GdMgAlO$_4$ [Pmc2$_1$], H interstitial | r2SCAN | volume that one added H atom takes up 2.9 Å³ | change of the cell's net moment with one H atom added 0.00 μB
ordered Sc$_{0.75}$In$_{0.25}$N [Pm$\bar{3}$m], H interstitial | r2SCAN | volume that one added H atom takes up 3.8 Å³ | change of the cell's net moment with one H atom added 0.00 μB
BeGa$_2$SnAs$_4$ [I$\bar{4}$], H interstitial | r2SCAN | volume that one added H atom takes up 12.7 Å³ | change of the cell's net moment with one H atom added 0.00 μB
TaIrGe [F$\bar{4}$3m], H interstitial | r2SCAN | volume that one added H atom takes up 2.3 Å³
GdB$_3$O$_6$ [R3], H interstitial | r2SCAN | volume that one added H atom takes up 9.9 Å³ | change of the cell's net moment with one H atom added -1 μB
calcite-type InBO$_3$, H interstitial | r2SCAN | volume that one added H atom takes up 11.8 Å³ | change of the cell's net moment with one H atom added 0.00 μB
MgZn$_9$In$_2$Te$_{12}$ [R3m], H interstitial | r2SCAN | volume that one added H atom takes up -25.6 Å³ | change of the cell's net moment with one H atom added 0.00 μB
cubic ScN, H interstitial | r2SCAN | volume that one added H atom takes up 2.6 Å³ | change of the cell's net moment with one H atom added 0.00 μB
Ni9RuCu2 [P-3m1], interstitial H | r2SCAN | volume that one added H atom takes up 2.1 Å³ | change of the cell's net moment with one H atom added -0.63 μB
Lu27In7ZrN35 [R3], interstitial H | r2SCAN | volume that one added H atom takes up 2.7 Å³ | change of the cell's net moment with one H atom added 0.00 μB
Ru$_4$IrSi$_5$ [R$\bar{3}$m], H interstitial | r2SCAN | volume that one added H atom takes up 4.9 Å³ | change of the cell's net moment with one H atom added 1.01 μB
Pb$_3$BiTe$_4$ [Pm$\bar{3}$m], H interstitial | r2SCAN+rVV10 | volume that one added H atom takes up 2.4 Å³ | change of the cell's net moment with one H atom added 0.00 μB
AuGaTe2 [I-42d], interstitial H | r2SCAN+rVV10 (remark: in a cell of 8 atoms) | volume that one added H atom takes up 2.2 Å³